DFT results

[r2SCAN] Ru5Rh in Cm, (010) surface, 8.1 Å film: WF = 4.40 eV